r2SCAN gives the (11-20) surface of Pt3Ni4 (space group R-3m) (4.0 Å film) a vacuum work function of 4.63 eV.
r2SCAN predicts that a neutral missing nickel atom in BaNi2Ga2 intermetallic (space group I4/mmm, tetragonal) (supercell size: 25 atoms) has an average outward displacement of the defect's nearest neighbors of 0.241 Å and a maximum host-atom displacement Δr_max of 0.713 Å.
PET-OMat-S (machine-learned potential) gives a (10-10) slab of iron cobalt silicide (FeCoSi) (space group P-62m, hexagonal) (film thickness 15.2 Å) a surface energy σ of 2.39 J/m2.
PBEsol predicts that a neutral missing silicon atom (next to 2 Ge, 1 Si and 1 Sn) in Sn5Ge2Si5 (space group P1, triclinic) (24-atom cell, μ_i = μ_i(pure element)) (remark: doubtful) has a formation energy E_f of 0.96 eV.
HSEsol gives Co5CuGa4 (space group P4/mmm) a computed energy gap of 0.00 eV.
HSE06 predicts that the (110) ordered W0.5Mo0.5Ge2 surface (space group P4/mmm, tetragonal) (film thickness 9.3 Å) (remark: doubtful: it includes the strain energy of another functional's geometry) has a surface energy σ of 2.05 J/m2.
HSE06 predicts that a (110) slab of Y2ZnIn intermetallic (space group Fm-3m, cubic) (film thickness 7.7 Å) has a computed energy gap of 0.00 eV.
LDA predicts that a neutral missing selenium atom (site 1 of 2) in ordered PbS0.4Se0.6 (space group Immm, orthorhombic) (30-atom cell, μ_i = μ_i(pure element)) (remark: doubtful: it includes the strain energy of another functional's geometry) has a formation energy E_f of 2.54 eV.
r2SCAN predicts that a (0001) slab of CrPt3 intermetallic (space group P63/mmc, hexagonal) (film thickness 4.5 Å) has an electronic density of states near the Fermi level (within about 0.2 eV) of 1.509 states/eV per atom, a DOS spin polarization near E_F of 37.53 % and a maximum site-projected spin moment of 3.548 Bohr magnetons.
r2SCAN predicts that strontium-site barium in strontium silver copper antimonide (Sr2AgCu3Sb4) (space group C222, orthorhombic) (substitution level 1/6) (remark: doubtful: it includes the strain energy of another functional's geometry) has a substitutional energy of -0.21 eV.
r2SCAN+D3(BJ) gives a (110) slab of Zr2NbIn intermetallic (space group P4/mmm, tetragonal) (film thickness 9.9 Å) a computed energy gap of 0.00 eV.
r2SCAN predicts that a (110) slab of MgIr8 intermetallic (space group I4/mmm, tetragonal) (film thickness 11.5 Å) has an average nearest-neighbour interatomic distance of 2.651 Å, an extent of the slab's atomic coordinates along the surface normal of 9.435 Å and a minimum nearest-neighbour distance of 2.624 Å.
HSE06 gives vanadium molybdenum fluoride (VMoF6) (space group R-3, rhombohedral) an a-axis length of 5.315 Å, a c-axis lattice parameter of 13.79 Å, a density of 3.853 g/cm3, an average nearest-neighbour interatomic distance of 1.954 Å and a minimum nearest-neighbour distance of 1.941 Å.
r2SCAN predicts that a neutral Fe-on-Al antisite (site 2 of 2) in LaFeAl2O6 (space group R3) (40-atom cell) (remark: not the ground state) has a computed width of the largest electronic gap close to E_F of 1.404 eV and a computed energy of the lowest unoccupied state relative to the highest occupied state of 1.404 eV.
r2SCAN gives a neutral S vacancy (site 1 of 5) in Pb3Cd3S5Se (space group P1) (24-atom cell) an average outward displacement of the defect's nearest neighbors of -0.038 Å and a maximum host-atom displacement Δr_max of 0.448 Å.
PBEsol gives the (11-20) surface of Cd2SSe (space group P3m1) (8.4 Å film) a computed E_g^dir of 1.692 eV.